{"compound": "NH2/NH-terminated β-Si3N4(0001) (6.0 and 6.0 nm⁻², respectively)", "system": "reaction N-H* + TiBr4 → N-TiBr3* + HBr (first ligand exchange), in-plane supercell area of 1.50 nm²", "method": "r2SCAN+rVV10", "length of the new Ti-N bond in the product [Å]": 1.80}